DFT results

formula  symmetry  case  method  result
4H-carborundum  #186  nearest-neighbor B(Si)–Cl(C) pair, 4H polytype, charge -1, spin 1/2, on the hexagonal site of C and the quasi-cubic site of Si, about C1 symmetry, nucleus: C with 4 Si at 1.83 to 1.89 Å, 1.83 Å from the atom with the most spin  PBEsol on HSE06 geometries  carbon-13 contact hyperfine coupling 33.8 MHz; dipolar part of the ¹³C hyperfine interaction, (A∥ − A_iso)/2 1.74 MHz; atomic spin population (Voronoi partitioning) 0.031 electrons
diamond (carbon)  -  Cd(C), charge 0, spin 1, about C3v symmetry, nucleus: C with 4 C at 1.51 to 1.55 Å, 2.28 Å from the atom with the most spin, mean of 3 alike  HSE06  carbon-13 contact hyperfine coupling 12.5 MHz; dipolar part of the ¹³C hyperfine interaction, (A∥ − A_iso)/2 1.92 MHz; atomic spin population (Voronoi partitioning) 0.028 electrons; local s-channel spin population (PAW-sphere projection) 0.004 electrons; p-projected spin magnetization within the atom's PAW sphere 0.018 electrons